RhCo6Pt (P-6m2) was studied in GGA-PBEsol, where its bulk modulus K equals 245 GPa.